DFT results

formula; system; functional; remark; result
gas-phase ion-pair formation e⁻ + LaCl2(NEtMe) → LaCl(NEtMe)⁺ + Cl⁻ + e⁻; -; ωB97M-V//ωB97X-D3(BJ); not checked against measurements; thermochemical reaction threshold ΔE(0 K) 6.91 eV
gaseous Rh(iPr-amd)(CO)2; name: dicarbonyl(N,N'-diisopropylacetamidinato)rhodium; ωB97M-V without VV10//ωB97X-D3(BJ); not checked against measurements; mean static electronic polarisability 26.4 Å³
breakdown of Co(CH2CHCH2)(CO)2 already adsorbed on Al/Co-terminated CoAl(110) into Co(CH2CHCH2)(CO)* and CO*; -; optB88-vdW//rev-vdW-DF2; this method puts whole depositions too far uphill; reaction energy with each species adsorbed separately -0.19 eV
gaseous GeCl2(py)⁻; doublet, anion of: dichloro(pyridine)germanium; ωB97X-D3(BJ); -; ZPE 2.453 eV